Simulation summary

crystal & space group & system & functional & nearest-neighbor distance of Ti at the dislocation core, charge state 0 [Å] & Löwdin charge on Ti at the dislocation core in charge state 0 [e] & distance of the lowest-energy site from the dislocation core centre, charge state 0 [Å] & excess Voronoi volume of its most stable site in the clean dislocation core, for charge state 0 [%] \\
\hline
carborundum (SiC) & P6_3mc & Si-site Ti at an a-type TED, 4H crystal, dislocation running along [0001], b = 1/3⟨11-20⟩, plane of glide (1-100), energetically preferred core of those found, line coverage of one defect per 10.1 Å & r²SCAN & 2.09 & 1.26 & 1.4 & 27.3 \\